OH-terminated amorphous SiO$_{2}$ (4.1 OH nm⁻²), reaction O-H* + HfCp(OMe)3 → O-Hf(C5H5)(OMe)2* + MeOH (HfCp(OMe)3 = (cyclopentadienyl)trimethoxohafnium) at a full inhibitor layer of acetic acid (bound by AcOH + OH* → C2H3O2* + H2O; 3.4 per nm²), less one molecule per cell,, 1.45 nm² slab cell, gas phase at 10 Pa by transition-state theory on HSE06-D3(BJ)//r2SCAN+rVV10 (remark: not checked against measurements; one patch of a glass that a learned potential made; the slab has a lower form; with estimated vibrations) -> log10 of the site-normalized net reaction rate in s⁻¹ at 150 °C, with competing channels neglected 2.4, log10 of the site-normalized net reaction rate in s⁻¹ at 250 °C, with competing channels neglected 1.0, log10 of the site-normalized net reaction rate in s⁻¹ at 350 °C, with competing channels neglected 0.1